* trigonal In2AlP3 (P3m1, #156): r²SCAN average volume per atom 23.9 Å³/atom